Computed values

Formula  Space group  System  Functional  Computed energy gap [eV]  expt.
CuOF  C2/m  -  HSE06+D3(BJ)  0.00  -
ordered Hf₀.₅Zr₀.₅MoS₂Se₂  C2/m  -  rev-vdW-DF2  0.00  -
lead magnesium selenide (PbMg₂Se₃)  P2₁/m  -  GGA-PBEsol  1.09  -
Ta2O5  C2/m  +2.4% uniaxial strain along [100], other dimensions held  HSE  4.50  unstrained Ta2O5 (phase not stated): band gap = 4.0 eV
C₄H₄FN₃O  P2₁/c  at 2 GPa  HSE06+D3  4.09  -
TaNbAs2  P3m1  -  r²SCAN  0.00  -
zirconium indium sulfide (Zr₃In₂S₆)  C2/m  -  GGA-PBEsol  0.00  -
AlGaTeSSe  Pc  -  r²SCAN  2.31  -
Mn2IrO4  Cmmm  -  PBEsol+DMFT  0.00  -
In₂Al₆N₅As₃  P3m1  -  GGA-PBEsol  0.00  -
W2Mo4AlGa  P-1  Pmmm order  HSE  0.00  -
vanadium tantalum manganese germanide (VTaMnGe)  F4̄3m  -  GGA-PBEsol  0.00  -
intermetallic Co₆PtNi₂  P3̄m1  -  PBEsol+SOC  0.00  -
intermetallic AgCuZn₄  C2/m  -  r²SCAN+SOC  0.00  -
nickel phosphide (Ni₃P₂)  P4̄m2  on the lattice of Rh3P2  HSE  0.00  -
ordered In₀.₇₅Ga₀.₂₅S  Cm  +2% biaxial strain in the (100) plane  HSE06+D3(BJ)  1.33  -